According to PBEsol on rescaled r2SCAN geometries, H$_{\mathrm{i}}$ in Pd in Fm$\bar{3}$m (H at its most stable position, relative to H$_2$ gas) (remark: run without spin, though r2SCAN would give the crystal moments) has a solution energy E$_{sol}$ excluding zero-point energy of -0.34 eV and a ZPE-corrected solution energy (ZPE from r2SCAN) of -0.42 eV.

At the HSE06 on r2SCAN geometries level, an added tin atom in sp²-hybridized amorphous BN (in the 0 charge state, mean over the most stable site of each cell) (remark: not checked against measurements; the glass is a bond-switching model; the guest binds to a flaw of the glass in some cells; an electronic state is unsure; the glass settled further in some cells) shows an insertion energy relative to an isolated Sn atom of -2.22 eV.

At the PBEsol on r2SCAN geometries level, Ta$_{\mathrm{Zr}}$ in Zr in P6$_3$/mmc (remark: not checked against measurements) shows a solution energy of Ta relative to bulk Ta of 0.66 eV.

According to PBEsol on r2SCAN geometries, Ru$_{\mathrm{Nb}}$ in NbN in P$\bar{6}$m2 (remark: not checked against measurements) has a solution energy of Ru relative to bulk Ru and bulk Nb of 3.72 eV.

At the PBEsol on r2SCAN geometries level, a-SiOC with 9% C and no H, with a single Na interstitial (q = +1, E$_F$ = E$_g$/2 above the VBM, average of the lowest-energy sites of all cells) (remark: not checked against measurements; the glass is a bond-switching model) shows a solution energy referenced to bulk Na of -1.67 eV and an insertion energy relative to an isolated Na atom of -2.82 eV.

At the RPBE on r2SCAN geometries level, Co$_{\mathrm{V}}$ in V$_2$AlC in P6$_3$/mmc (remark: not checked against measurements) shows a solution energy of Co relative to bulk Co and bulk V of 1.52 eV.

According to RPBE on r2SCAN geometries, Ge$_{\mathrm{Si}}$ in TaSi$_2$ in P6$_2$22 (rich limits from the elemental reference phases or the onset of spontaneous vacancy formation, neglecting secondary compound phases) (remark: not checked against measurements) has a dissolution energy of Ge from bulk Ge (Ta-rich) of -0.14 eV and a dissolution energy of Ge from bulk Ge (Si-rich) of 0.53 eV.

At the PBEsol on r2SCAN geometries level, a single interstitial W atom in a-Ta$_{50}$Si$_{20}$N$_{30}$ (initial guess: largest voids, structure relaxed, mean across sites) (remark: not checked against measurements; a learned potential made the glass; the glass settled further at some sites) shows a solution energy referenced to bulk W of 0.80 eV.